Computed values

formula; space group; case; theory; remark; result
BaAg2Al2; #129; Al(Ag)^{0} center (5-fold site), supercell of 30 atoms; HISS; -; DOS within ~0.4 eV of E_F 0.437 states/eV per atom
Pt2Si3; #194; -; HSEsol; -; DOS within ~0.4 eV of E_F 0.206 states/eV per atom
BaGaP2O8; #147; C(P) center, site fraction 1/6; r2SCAN+SOC; -; DOS within ~0.4 eV of E_F 0.650 states/eV per atom
Ga3Bi; #99; Si(Ga) center (next to 4 Bi and 4 Ga), site fraction 1/24; DFT (r2SCAN); doubtful: it relaxed to a cell whose proportions differ from the given one's by over 8%; DOS within ~0.4 eV of E_F 0.428 states/eV per atom
Sc2HfS4; #65; V(Sc)^{0} center, supercell of 28 atoms; v2-sregTM; -; DOS within ~0.4 eV of E_F 0.349 states/eV per atom
SrAg6As2; #123; Cu(Ag) center (site 1 of 3), site fraction 1/24; hybrid DFT (HSE06); -; DOS within ~0.4 eV of E_F 0.250 states/eV per atom
CaCo3B2; #191; V(B)^{0} center, supercell of 36 atoms; hybrid DFT (HSE06); -; DOS within ~0.4 eV of E_F 0.249 states/eV per atom
LaAlGe; #194; Sr(La) center (site 1 of 2), site fraction 1/12; DFT (r2SCAN); -; DOS within ~0.4 eV of E_F 0.347 states/eV per atom
Ba4Ga2O; #11; V(Ga)^{0} center (7-fold site), supercell of 28 atoms; HISS; -; DOS within ~0.4 eV of E_F 0.592 states/eV per atom
YPd7; #225; V(Y)^{0} center, supercell of 32 atoms; DFT (r2SCAN); doubtful; DOS within ~0.4 eV of E_F 1.133 states/eV per atom
AlB2-type ScB2; P6/mmm; Ga substituting for Sc, 12.5% Ga; DFT (PBEsol); -; DOS within ~0.4 eV of E_F 0.288 states/eV per atom
Zr4Ti4Cu3Ag; #107; -; DFT (PBEsol); -; "DOS within ~0.4 eV of E_F 0.920 states/eV per atom; arithmetic mean of the Voigt and Reuss shear moduli 40.98 GPa; E_Hill 110.4 GPa; highest phonon frequency at q = 0 for the cell used in the calculation 284.8 cm⁻¹; Poisson's ratio (Voigt–Reuss–Hill average) 0.347; longitudinal sound speed in the polycrystalline material 5.051 km s⁻¹"
Ir2Rh9Pt; #123; -; DFT (r2SCAN); -; DOS within ~0.4 eV of E_F 1.260 states/eV per atom
Sn3Ge2; #22; Sb(Sn) center (site 2 of 3), site fraction 1/18; DFT (r2SCAN); -; DOS within ~0.4 eV of E_F 0.169 states/eV per atom
Y4Zn3Sn; #166; Cd(Sn) center, 14.3% Cd doping; r2SCAN+D3(BJ)-ATM; -; DOS within ~0.4 eV of E_F 0.634 states/eV per atom
2H-TaS2; -; -; HSE03; -; DOS within ~0.4 eV of E_F 0.563 states/eV per atom